PBEsol gives tetragonal Sr2Sb (space group I4/mmm) a calculated density of 4.56 g/cc and a D(EF) of 0.33 per eV per atom.
r²SCAN gives orthorhombic PbICl (space group Pnma) a magnetic moment per atom of 0.00 μB/atom.
r²SCAN gives orthorhombic Zr3P (space group Pnma) a calculated E_gap of 0.00 eV.
r2SCAN+rVV10 gives monoclinic TlAuS2O8 (space group C2/m) a magnetic moment per atom of 0.00 μB/atom.
r2SCAN+U gives rocksalt CoO a magnetic moment per atom of 0.00 μB/atom.
r2SCAN+rVV10 predicts that monoclinic ZnBaLi2As2 (space group P21/c) has a magnetic moment per atom of 0.00 μB/atom.
r²SCAN predicts that tetragonal PtRa7Na (space group I4mm) has a magnetic moment per atom of 0.00 μB/atom.
r2SCAN+rVV10 gives tetragonal PtLi2H4 (space group P42/mnm) a calculated density of 5.47 g/cc, an E_compound − E_competing phases of 11 meV per atom and a cohesive energy of 3.12 eV/atom.